Simulation summary

substitutional defect Ga_S in an unsupported GaS sheet one monolayer thick was studied in dielectric-dependent range-separated hybrid r2SCAN (remark: the defect holds the carrier little better than the perfect sheet does; such values missed their lab check), where its ε(-/2-) − E_v equals 4.44 eV, its E_c − ε(-/2-) equals -0.14 eV and its (-1/-2) charge transition level relative to the vacuum level equals -2.90 eV.
Within r2SCAN+rVV10, the etch step (*O)3SiF + H(g) → (*O)2SiHF + *O• (H• breaking the Si-O back bond, from the Si side) on fluorine-covered α-cristobalite SiO2(101) at 4.9 F atoms/nm² (cell area 1.63 nm²) (remark: the saddle may be that of another motion) is found to have a ZPE correction to the activation energy from the adsorbed state of 0.13 eV and a ZPE correction to the transition-state energy relative to the separated reactants of 0.16 eV.
(Zn, F) co-doped anatase TiO2 (1 Zn_Ti + 2 F_O in 8 f.u.) (lowest-energy configuration found, relaxed to zero stress, space group P-42m, parent anatase axes with a ≤ b, single domain at 0 K and constant strain) was studied in DFT (LDA) (remark: the same calculation in r2SCAN+rVV10 missed its lab check), where its dielectric constant along b between fields of ±1 MV/cm equals 47.0, its electric-field-induced polarisation in the b direction under 1 MV/cm equals 4.07 μC cm⁻² and its stored energy density at 1 MV/cm along the b axis equals 2.01 J/cm³.
EtNH2 adsorbed on Ir(111), with a quarter layer of O in fcc hollows (2×2) (coverage 0.98 per nm², intact) was studied in r2SCAN+rVV10, where its shortest N-Ir bond length between adsorbate and surface equals 2.14 angstrom, its min. d(H···O), H-bond with the adsorbed molecule's N-H as the donor equals 2.28 angstrom, its maximum change in C–N bond length upon adsorption equals 0.019 angstrom and its maximum change in C–H bond length upon adsorption equals -0.011 angstrom.
an isolated pair of neutral Lu and Au atoms (lowest electronic state found, relative to the separate atoms) was studied in scalar-relativistic CCSD(T) (remark: not checked against measurements), where its interaction energy at a separation of 0.45 Å equals 7440.9 eV, its interaction energy at a separation of 0.9 Å equals 482.1 eV, its interaction energy at a separation of 1 Å equals 290.6 eV, its interaction energy at a separation of 1.1 Å equals 179.3 eV, its interaction energy at a separation of 1.2 Å equals 112.4 eV and its interaction energy at a separation of 1.3 Å equals 71.25 eV.
an O vacancy in the near-interface region of crystalline monoclinic HfO2(001) on amorphous SiO2 (2.0 Å into the amorphous SiO2 from interface 1, at a site bonded to 2 Si, Fermi level at the VBM of monoclinic HfO2, against O2 molecules) was studied in DFT-r2SCAN (remark: one site in one model; a nearby site is lower; a lower state of another sort isn't counted; not checked against measurements), where its ΔH_f (q = 0) equals 5.64 eV.
Within r2SCAN with semicore states, a Zn atom (bonded to 4 O at 1.93 to 2.06 Å) in a-In–Ga–Zn–O with cation ratio In:Ga:Zn = 1:2:1 (defect-free, melt-quenched sample 1) (remark: such values missed their lab check; a learned potential made the glass) is found to have a ⁶⁷Zn C_Q of -20.6 MHz.
Within DFT-r2SCAN, a Zn atom (bonded to 3 O; 2.26 Å from the defect) at interstitial H (charge -1; as H on metal; nearest metals In at 1.9 Å, Zn at 2.1 Å, Ga at 2.1 Å, Zn at 2.3 Å and In at 3.1 Å) in amorphous InGaZnO4 (a-InGaZnO4) (remark: such values missed their lab check; a learned potential made the glass; usually not the lowest form at this charge) is found to have a ⁶⁷Zn C_Q of 50.8 MHz and a η_Q of 0.33.
The reaction Cl* + H* → HCl(g) (recombinative desorption) at the two atoms of one dimer (Si-Cl and Si-H) on otherwise clean Si0.25Ge0.75(001)-(2×1) (2.51 nm² supercell) was studied in RPBE//r2SCAN+rVV10 (remark: not checked against measurements; one random arrangement of the alloy), where its energy of reaction to the separated products equals 2.24 eV.
Within r2SCAN+rVV10//rev-vdW-DF2, a (01-11) slab of Ni2Al3 intermetallic in P-3m1 (outer planes as cut: Ni/Al/Al/Ni at depths of 0.0/0.4/1.4/1.8 Å, axes: 4.0 × 4.0 × 4.9 Å) (remark: not checked against measurements) is found to have a WF of 4.7 eV.
Within B2GP-PLYP-D3(BJ)//ωB97X-D3(BJ), the gas-phase dissociative electron attachment e⁻ + SiCpF3 → SiCpF2 + F⁻ (remark: not checked against measurements) is found to have a reaction threshold energy from thermochemistry at 0 K of 3.55 eV.
Within B2GP-PLYP-D3(BJ)//ωB97X-D3(BJ), the gas-phase dissociative electron attachment e⁻ + GaMe2(StBu) → GaMe2 + StBu⁻ (remark: not checked against measurements) is found to have a reaction threshold energy from thermochemistry at 0 K of 1.68 eV.